Simulation summary

CCCCHO adsorbed on the Ru(10-11) surface | RPBE//rev-vdW-DF2 (remark: the same calculation in rev-vdW-DF2 missed its lab check) | energy of formation from CH₄(g), H₂O(g) and H₂(g) 5.96 eV
a-InGaZnO₄:F_i, fluoride site at q = -1, F–Zn bond lengths 1.99, 2.08 and 2.44 Å, E_F at the CBM, referenced to ½F₂ | DD-PBE0 (remark: a learned potential made the glass; not checked against measurements; one site in one model) | defect formation energy, q = -1 -3.39 eV
SiCl2F adsorbed on Co/Si-terminated CoSi(100) | RPBE//rev-vdW-DF2 (remark: the same calculation in rev-vdW-DF2 missed its lab check) | formation energy (gas-phase reference states: HF, SiH₄, HCl, H₂) -3.10 eV
CCHCHCHCC adsorbed on the Mo(321) surface | RPBE//rev-vdW-DF2 (remark: the same calculation in rev-vdW-DF2 missed its lab check) | formation energy w.r.t. CH₄(g) + H₂(g) 6.56 eV
N_O in amorphous In-Ga oxide (In:Ga = 1:5), E_F = E_C, relative to ½N₂ and ½O₂, O site bonded in the pristine host to Ga at 1.91, 2.06 and 2.07 Å and In at 2.33 Å | DFT (r2SCAN) (remark: a learned potential made the glass; not checked against measurements, and a related check on crystals missed; a single hole may be bound too weakly; one site in one model) | defect formation energy, q = 0 4.85 eV
NH₂ on the (111) surface of rhodium precovered with 2.0 CH₂CHCH₂ species per nm², 1.01 nm² of surface per periodic cell | optB88-vdW//rev-vdW-DF2 (remark: the same calculation in rev-vdW-DF2 missed its lab check on clean surfaces) | formation energy w.r.t. NH₃(g) + H₂(g) -0.40 eV | ΔE_ads relative to the clean surface (positive = weaker adsorption) 0.09 eV
CH₂CC(O)CHCCC adsorbed on the Ir(211) surface | rev-vdW-DF2 (remark: this method missed its lab check) | energy of formation from CH₄(g), H₂O(g) and H₂(g) 7.94 eV
O interstitial in 2:3:1 (In:Ga:Zn) amorphous In-Ga-Zn oxide, where, in charge state 0, a peroxide bond joins an O with 2.16 and 2.26 Å bonds to In and an O with 2.16 and 2.24 Å bonds to In, E_F at the conduction band bottom, referenced to half the energy of O₂ | DFT (r2SCAN) (remark: a learned potential made the glass; not checked against measurements, and a related check on crystals missed; a single hole may be bound too weakly; one site in one model) | defect formation energy, q = -1 -0.37 eV